DFT results

Formula  Space group  Method  Result
Ir₃LaBa₄O₁₂  C2/m  r2SCAN  largest magnetic moment from the spin density integrated over an atomic sphere 0.45 Bohr magnetons
CoTbSi  P4/nmm  r2SCAN  CIE 1976 lightness 74; redness (a*) -4; b* (CIELAB color) 8; C* value in CIELAB color space 9
GaInCuAgTe₄  I4̄  r²SCAN+rVV10  energy separation ΔE to the next valence band 0.00 eV
KLi2CuI4  I-42m  HSE06  theoretical smallest direct gap 4.08 eV; theoretical electronic band gap E_g with SOC included 3.86 eV; theoretical min. direct gap (incl. SOC) 3.86 eV
Sr2RuGa6  P-3m1  r2SCAN  Im ε_inter at ħω = 3 eV 12; Im ε_inter at ħω = 5 eV 7.1
C₈H₁₅NO₂  P1̄  r²SCAN+rVV10  ΔH_f -0.33 eV per atom
Pa₃YbO₈  Pm3̄m  HSE06  theoretical band-gap energy 0.00 eV
NpScBr₆  C2/m  r²SCAN+rVV10 shifted to the HSE06 gap  refractive index extrapolated to infinite wavelength 1.97; ion-clamped dielectric constant 3.88; n at 589 nm 2.05; static electronic birefringence 0.127; optical anisotropy Δn (589 nm) 0.187; Abbe number V_d 13
Y₃SbSe₂  P3̄m1  r²SCAN+rVV10  Y 4d partial density of states at the Fermi level per eV per Y atom 0.64; Sb 5s partial density of states at the Fermi level per eV per Sb atom 0.005; Sb 5p partial density of states at the Fermi level per eV per Sb atom 0.088; Se 4p partial density of states at the Fermi level per eV per Se atom 0.064
AlV₃  P4/mmm  r2SCAN  largest magnetic moment from the spin density integrated over an atomic sphere 1.75 Bohr magnetons; energy of the most stable non-altermagnetic spin configuration with respect to the most stable altermagnetic one -139 meV per magnetic atom
Au₃AgLa₂Si₄  P4̄m2  r2SCAN  NN Au–Si separation 2.49 Å; NN Ag–Si separation 2.60 Å; NN La–Si separation 3.34 Å
SnBaH₂Cl₈  P1̄  r²SCAN+rVV10  ΔH_f -1.44 eV per atom
RhTi₆As₂  P6̄2m  r2SCAN  plasma energy 3.26 eV; RMS Fermi velocity 2.92 ×10⁵ m/s; ρ_0 × λ 14.0 ×10⁻¹⁶ Ω m²; smallest principal plasma frequency 2.16 eV; maximum plasma frequency 4.75 eV; resistivity–mean free path product along the best axis 6.80 ×10⁻¹⁶ Ω m²
Mn(SO4)2  R3  r²SCAN+U  NN S–O separation 1.41 Å; NN Mn–O separation 1.86 Å
ZnPd₄Sr₂As₃  P4̄m2  r2SCAN  elastic constant C11 143 GPa; elastic constant C12 46.1 GPa; elastic constant C13 85.0 GPa; elastic constant C33 130 GPa; elastic constant C44 34.5 GPa; elastic constant C66 19.6 GPa
antifluorite K2ReBr6  Fm-3m  r²SCAN+rVV10  pressure derivative of the band gap -106 meV/GPa; theoretical volumetric deformation potential of the energy gap 2.01 eV; theoretical a_V (lowest direct gap) 1.63 eV; d(log moment)/d(log volume) 0.12; bulk modulus 19.0 GPa